First-principles data

At the PBEsol + dilute-defect thermodynamics level, WAl5 (space group P6322) (W excess of 0.2 at.%) (remark: the same calculation in r2SCAN missed its lab check on diffusion in compounds; a lower path may exist) shows an effective activation energy at 300 °C of diffusion by the W antisite-vacancy pair, formation plus migration (in the basal plane) of 2.82 eV and an effective activation energy at 300 °C of diffusion by the divacancy, formation plus migration (in the basal plane) of 7.89 eV.